First-principles data

Calculations on monoclinic Ag3F6I2Pu (space group C2/m) with r2SCAN yield a sizes of spin moments (with spin-orbit coupling, Pu) of 2.65 μB.
With r²SCAN+U+rVV10, we obtain for NaTl3Mn2Cl9 (space group P-3m1) a states at Fermi level with spin-orbit coupling of 0.14 per eV per atom.
With HSE06, we obtain for KAsP2S6 (space group P21) a calculated band gap of 3.17 eV.
Calculations on monoclinic magnesium titanium niobium nitride (Mg2TiNbN4) (space group P2/m) with r2SCAN yield a field gradient Vzz (Ti) of -1.27 ×10²¹ V/m², a field gradient's asymmetry (Ti) of 0.39, a quadrupole coupling size (Ti) of 7.61 MHz, a highest NQR line (Ti) of 1.60 MHz, a field gradient Vzz (Nb) of 2.14 ×10²¹ V/m² and a field gradient's asymmetry (Nb) of 0.83.
Calculations on Zr4TiGa3 (space group Pmm2) with r2SCAN yield a mean interband ε2 from 800 to 2500 nm of 31.
With r2SCAN, we obtain for MgTa2Ru5B2 (space group P4/mbm) an absorption of a small sphere in water (400 to 700 nm) of 8.1 μm²/μm³ and an absorption of a small sphere in water (700 to 1350 nm) of 4.4 μm²/μm³.
With r2SCAN, we obtain for tetragonal intermetallic Mg2HfPt9 (space group P4/mmm) a unscreened plasma energy of free electrons of 4.83 eV, a least unscreened plasma energy over polarisations of 4.14 eV, a lowest plasmon of 21.33 eV, a sunlight absorbed by an opaque piece of 39 %, a daylight through a 10 nm film of 12 % and a width of hyperbolic range of 0.00 eV.
With r2SCAN, we obtain for orthorhombic intermetallic Rh6Zn5Ga (space group Cmmm) a states at the Fermi level of 0.38 per eV per atom.